DFT results

crystal, space group, case, functional, remark, result
MoO(NH2)Cl3* → MoO(HCl)(NH)Cl2* on the Mo/N-terminated β-Mo2N(001) surface, -, -, harmonic transition-state theory on rev-vdW-DF2, "this method missed its lab check on barriers; only an estimate, as no saddle converged", log10 of the forward rate constant in s⁻¹ (200 °C) -0.8; log10 of the forward rate constant in s⁻¹ (300 °C) 1.7; log10 of the forward rate constant in s⁻¹ (400 °C) 3.4; log10 of the backward rate constant in s⁻¹ (300 °C) 11.2
gas-phase dissociative ionization e⁻ + SnCl3(OSiMe3) → SnCl3⁺ + OSiMe3 + 2 e⁻, -, -, B2GP-PLYP-D3(BJ)//ωB97X-D3(BJ), not checked against measurements, thermochemical threshold energy at 0 K 12.67 eV
"F–Cu pair (neutral atoms, isolated)", -, "energies in the center-of-mass system, classical scattering by the repulsive branch of the lowest state identified", scalar-relativistic r2SCAN, not checked against measurements, momentum-transfer cross section (at 100 eV) 2.29 Å²; momentum-transfer cross section (at 300 eV) 1.32 Å²; momentum-transfer cross section (at 1000 eV) 0.645 Å²; momentum-transfer cross section (at 3000 eV) 0.298 Å²
the reactant complex of the gas-phase protolysis Ga(CH3)3 + CH3OH → Ga(CH3O)(CH3)2 + CH4, -, singlet, PW6B95-D3(BJ)//ωB97X-D3(BJ), not checked against measurements, enthalpy at 298 K relative to the separated reactants -44.4 kJ/mol
gas-phase dissociation Ta(NMe2) → Ta + NMe2, -, -, r2SCAN-D4//ωB97X-D3(BJ), not checked against measurements; an atom's spin-orbit lowering may be too small, bond dissociation energy at 0 K 3.70 eV
gas-phase ligand exchange between Nb(N(CH3)2)5 and SiH4 yielding Nb(N(CH3)2)4(SiH3) and HN(CH3)2, -, -, r2SCAN-D4//ωB97X-D3(BJ), not checked against measurements, reaction enthalpy at 298 K 55.6 kJ/mol
"dried non-crystalline SiO2 with strained, surface-exposed Si and free OH at an areal density of 1.4 nm⁻²", -, "O atom (in C5H7O2; bonded to C, and to Si of the surface; O-C 1.30 Å, O-surface Si 1.74 Å) of reacted acetylacetone (enol) (split into C5H7O2 (on Si) and H (on O)), coverage 0.69 × 10¹⁴ cm⁻²", HSE06 ΔSCF on r2SCAN+rVV10 geometries, "its lab check passed, but had no case like this; one small patch, and a learned potential made the glass; the surface is metastable, as it has a lower form; other products may be lower", "core-level O 1s binding energy (from the vacuum level of the adsorbate-free surface, calibrated to one measured line) 539.15 eV; core-level O 1s binding-energy shift (relative to the substrate's own line) 0.99 eV"
decomposition of surface-bound cyclo[CH(SiI)CHCHCHCH] to surface cyclopentadienyl and surface SiI on NbSi2(10-12) terminated by Si, -, -, harmonic transition-state theory on rev-vdW-DF2, "this method missed its lab check on barriers; the barrier may be too low, as DFT didn't follow the whole path", log10 of the forward rate constant in s⁻¹ (200 °C) 8.5; log10 of the forward rate constant in s⁻¹ (300 °C) 9.5; log10 of the forward rate constant in s⁻¹ (400 °C) 10.2
"the aqueous cleavage of the Zn-O bond of Zn(OH)(H2O)2-OGa(OH)2(H2O) (a cluster model of an oxide of In, Ga, Zn or Sn, such as IGZO or ITO) by HF2⁻", -, "3 further explicit waters, etchant at 1 mol/L, a path on which the metal first binds the new group", LC-ωPBE-D3(BJ)/SMD//B3LYP-D4, "this method missed its lab check; the metal has fewer neighbors than in many solids, so may react far more easily than its film; the metal may hold too few waters; ωB97M-V's barriers on metals are below measured ones; forms with a further bridge, which can be much lower, were left out", "Gibbs energy barrier at 25 °C (largest rise from the reactants or any minimum reached first) 18.4 kJ/mol; log10 of the Eyring rate per bond in s⁻¹ (25 °C, 1 mol/L of etchant) 9.6"
gas-phase reaction Al(CH3CH(CH2)CH3)2Br → AlH(CH3CH(CH2)CH3)Br + CH3C(CH2)CH3, -, -, ωB97M-V//PBE0-D3(BJ), this method missed its lab check on main-group barriers; the saddle lies below the separated products, activation enthalpy at 298 K (one step) 110.8 kJ/mol
cubic Nb, Im-3m, "Vac(Nb)-mediated Pt(Nb) diffusion, path: the lowest for long-range travel", PBEsol, this method makes the host too soft in shear; an unconfirmed saddle; this method missed its lab check, slope of the migration barrier with tensile biaxial strain in the (110) plane (minimum over orientations) -49 meV/%; slope of the migration barrier with tensile biaxial strain in the (110) plane (maximum over orientations) 40 meV/%; slope of the migration barrier with tensile strain under uniaxial stress along [100] -3 meV/%
amorphous InGaZnO4 with a low mass density of 4.75 g cm⁻³, -, "In atom (neighbours O at 2.09, 2.10, 2.14, 2.21 and 2.22 Å; nearest metal Ga at 2.99 Å; 3.76 Å from the defect) at an O vacancy holding one H (charge 0; as H on metal; the missing O was bonded to 1 In, 1 Ga and 1 Zn; nearest metals In at 1.7 Å, Zn at 2.2 Å, Zn at 3.2 Å, In at 3.4 Å and Ga at 3.4 Å)", r2SCAN, not checked against measurements; a learned potential made the glass; this method's Ga and In couplings were 30 to 70% too small in two measured radicals; the isotropic part lacks core polarization; this form is never the stable one in HSE06, isotropic ¹¹⁵In hyperfine coupling 125 MHz; principal ¹¹⁵In hyperfine value (smallest in size) 122 MHz; principal ¹¹⁵In hyperfine value (middle in size) 123 MHz; principal ¹¹⁵In hyperfine value (largest in size) 131 MHz
the gas-phase reaction Sc(OEt)3 → Sc(OEt)2 + OEt, -, -, a collision-limit estimate on ωB97M(2)//PBE0-D3(BJ), not checked against measurements, log10 of an upper bound on the high-pressure rate constant in s⁻¹ (200 °C) -33.1; log10 of an upper bound on the high-pressure rate constant in s⁻¹ (300 °C) -24.1; log10 of an upper bound on the high-pressure rate constant in s⁻¹ (400 °C) -17.7
zincite (ZnO), -, "Cu-on-Zn substitution neighboring a Zn vacancy defect, charge -1, spin 1, about Cs symmetry, nucleus: O with 1 Cu at 1.82 Å and 2 Zn at 1.94 Å, 1.82 Å from the atom with the most spin", HSE06, -, principal ¹⁷O hyperfine value (smallest in size) 6.27 MHz; principal ¹⁷O hyperfine value (middle in size) 15.7 MHz; principal ¹⁷O hyperfine value (largest in size) -76.1 MHz; core-polarization part of the isotropic ¹⁷O hyperfine coupling 29.4 MHz
gas-phase reaction SiH3Cl + NH3 → SiH2Cl(NH2) + H2, -, -, transition-state theory on r2SCAN-D4//PBE0-D3(BJ), not checked against measurements; the barrier from the reactants' complex may be much higher, log10 of the rate per molecule in s⁻¹ under 100 Pa of the co-reactant (200 °C) -10.6; log10 of the rate per molecule in s⁻¹ under 100 Pa of the co-reactant (300 °C) -8.2; log10 of the rate per molecule in s⁻¹ under 100 Pa of the co-reactant (400 °C) -6.5
SiO2/4H-SiC (polar faces), -, Si atom (bonded to 3 O at 1.62 to 1.68 Å and 1 C at 1.85 Å; 2.6 Å from the defect's centre; 0.9 Å into the amorphous SiO2 from the interface at the C face (000-1) of 4H-SiC) at an O vacancy (charge -1; spin moment 1 μB; 1.7 Å into the amorphous SiO2 from the interface at the C face (000-1) of 4H-SiC) in a stack, PBEsol ΔSCF on HSE06 geometries, atoms' shifts narrowly missed their lab check; one small model of the interface; the frozen core made Si's shifts 12% too large in test molecules, initial-state part of the Si 2p shift (relative to the same atom without the defect) -0.59 eV; final-state (screening) part of the Si 2p shift (relative to the same atom without the defect) -0.11 eV